Q: What does HSE06 hybrid DFT give for ordered Mg0.25Cd0.75S0.5Se0.5 (R3m) (+1% biaxial strain parallel to (0001)) (remark: without LO-TO splitting)?
A: The ω_max(Γ) is 300 1/cm.

Q: What does DFT (PBEsol) give for LaRhPdAu (Pmmm)?
A: The E_f is -0.63 eV per atom.

When CaGeO3 (perovskite, Pnma) is measured, the static permittivity is 25 (approximate, decompressed high-pressure phase, infrared reflectivity).
Task: estimate the r2SCAN meta-GGA result for calcium metagermanate perovskite (Pnma) (ε_biax = -2.25% in the (100) plane, all other strains zero).
Answer: total (electronic + ionic) dielectric constant 14.8

Task: estimate the MACE-MPA-0 (machine-learned potential) result for cinnabar-type mercury telluride.
Answer: lowest q = 0 optical phonon frequency ν_opt (minus sign if imaginary) 23.56 1/cm